First-principles data

r2SCAN gives Ru$_{7}$Ir$_{3}$ [P-6m2] an enthalpy of formation of 0.0 eV/atom.
rev-vdW-DF2 gives a free-standing 2D crystal of GeSeTe [P3m1] (1 layer) an enthalpy of formation of 0.1 eV/atom.
BEEF-vdW predicts that Ca2ScPd3 [P4/mmm] (remark: doubtful: it includes the strain energy of another functional's geometry) has an enthalpy of formation of -0.8 eV/atom.
HSE06 gives Sc2ZrZn [P4/mmm] (remark: doubtful: it includes the strain energy of another functional's geometry) an enthalpy of formation of -0.2 eV/atom.
SevenNet-0 (machine-learned potential) gives Mo4CrW3Mn4Al4 [P-43m] (remark: not the ground state) an enthalpy of formation of -0.1 eV/atom.
PBEsol gives Ca$_{6}$SnGeO$_{2}$ [Pmma] an enthalpy of formation of -1.6 eV/atom.
PBEsol gives HfPd$_{8}$Al$_{2}$ [Immm] an enthalpy of formation of -0.7 eV/atom.
SCAN predicts that Mg$_{4}$TaNbO$_{9}$ [P3c1] (remark: doubtful: it includes the strain energy of another functional's geometry) has an enthalpy of formation of -3.1 eV/atom.
SevenNet-0 (machine-learned potential) gives SnSiO4 [P63] an enthalpy of formation of -2.1 eV/atom.
optB88-vdW gives Ba$_{2}$In$_{3}$Bi$_{2}$ [C2/m] (remark: doubtful: it includes the strain energy of another functional's geometry) an enthalpy of formation of -0.5 eV/atom.
MACE-MPA-0 (machine-learned potential) predicts that a sheet of Li2RuBr6 [P-31m] (1 layer) (remark: doubtful: it includes the strain energy of another functional's geometry) has an enthalpy of formation of -1.0 eV/atom.
WC gives MgHfTiO$_{5}$ [Cmc2$_{1}$] (remark: doubtful: it includes the strain energy of another functional's geometry) an enthalpy of formation of -3.3 eV/atom.
r2SCAN+rVV10 predicts that Co3Si7 [Im-3m] has an enthalpy of formation of -0.3 eV/atom.
LDA predicts that Nb$_{2}$Au [P4/nmm] (remark: doubtful: it includes the strain energy of another functional's geometry) has an enthalpy of formation of -0.1 eV/atom.
HSE06 predicts that Pd$_{4}$AuIn [C2/m] (remark: doubtful: it includes the strain energy of another functional's geometry) has an enthalpy of formation of -0.5 eV/atom.
PBEsol predicts that VPtB [Cmcm] has an enthalpy of formation of -0.7 eV/atom.